Formula, Symmetry, Theory, Result
Y4Fe3CoB4, "P-4m2, tetragonal", DFT (r2SCAN), elastic shear modulus 51 GPa; Young modulus 127 GPa
NiGe4, P-3m1, DFT (r2SCAN), ρ_calc 6.26 g/cm³; energy above the convex hull of competing phases 52 meV per atom; cohesive energy of the solid 4.09 eV atom⁻¹; density of states at the Fermi level 0.21 per eV per atom
MnSi2 (manganese disilicide), "P4/mmm, tetragonal", DFT (r2SCAN), relative volume expansion due to spin polarization 0.28 %; Σ_M 0.43 %
Be4NiO5, "Cmc2_1, orthorhombic", r²SCAN+U, elastic shear modulus 132.6 GPa; Young modulus 331 GPa